Computed values

At the r²SCAN+rVV10 level, the Ni3GeSi (11-20) surface (P-6m2) (film thickness 11.4 Å) shows a surface energy of 1.98 J/m².